Simulation summary

Within r2SCAN, the (11$\bar{2}$1) face of trigonal Li$_2$AgSc$_3$S$_6$ (space group #157) is found to have a surface energy γ of 0.53 J m-2. monoclinic ordered Zr$_{2.5}$Ti$_{0.5}$N$_2$ (space group #8) was studied in r2SCAN, where its theoretical density equals 6.61 g/cm^3, its E$_{compound}$ − E$_{competing}$ phases equals 37 meV/atom, its E$_{coh}$ per atom equals 6.82 eV/atom and its DOS at the Fermi level equals 0.39 per eV per atom. Within r2SCAN, tetragonal Cs$_2$Ba$_3$Mo$_3$Re$_2$O$_{20}$ (space group #88) is found to have a total magnetic moment per atom of 0.00 μB/atom. CsCuHgSiS4 (space group I212121) was studied in HSEsol, where its calculated minimum direct band gap equals 3.29 eV, its theoretical density equals 4.03 g/cm^3 and its E$_{compound}$ − E$_{competing}$ phases equals 43 meV/atom. Within the study of a defect (r2SCAN+rVV10, against HSE06's band edges, with one trapped carrier's self-interaction removed), a Mg-on-Al antisite (Mg_Al) in rhombohedral Al₂MgS₂SeTe (space group R3m, rhombohedral) is found to have an energy of formation of the defect with the Fermi energy at the gap centre, in the growth limit that favours it of 0.25 eV. hexagonal TiBeSi (space group #194) was studied in r2SCAN, where its calculated band-gap energy equals 0.00 eV. rhombohedral Mn$_2$Co$_5$Ir$_{13}$ (space group #160) was studied in r2SCAN, where its ΔH$_f$ equals -0.04 eV/atom. orthorhombic GeOF$_2$ (space group #62) was studied in a fit to the RPA's screening (on r2SCAN's bands), where its inverse screening length equals 1.45 Å⁻¹. Within G0W0 from r2SCAN, Be4TeSe3 (space group Pmn21) (start: r²SCAN) is found to have a lowest direct QP gap from one-shot GW starting from r2SCAN of 4.38 eV and a direct QP gap minus fundamental QP gap (G_0W_0 from r2SCAN) of 0.00 eV. tetragonal RbFe$_{12}$Co$_{14}$Ga$_4$ (space group #123) was studied in r2SCAN, for its lowest face, where its surface energy equals 0.29 J m-2 and its WF equals 1.90 eV. Within r2SCAN, WOsIr2 (space group Cmcm) is found to have an atomic volume of 14.4 Å3/atom. monoclinic Li$_3$BiW$_4$O$_{16}$ (space group #13) was studied in r2SCAN+U, where its ΔH$_f$ equals -2.07 eV/atom. cubic LiBiSe$_2$ (space group #227) was studied in r2SCAN, where its r2SCAN high-frequency relative permittivity equals 10.57. Within the study of a defect (r2SCAN, against HSE06's band edges), a hydrogen interstitial in orthorhombic ZnAl$_2$Te$_4$ (space group #62) is found to have an energy of formation of the defect with the Fermi energy at the gap centre, in the growth limit that favours it of 1.52 eV. Within HSEsol, triclinic TlMg$_3$Zn$_8$Te$_{12}$ (space group #1) is found to have a calculated band-gap energy of 0.83 eV. The (100) surface of TlAgMgCdSe4 (space group P2221) was studied in r2SCAN, where its surface energy γ equals 0.41 J m-2.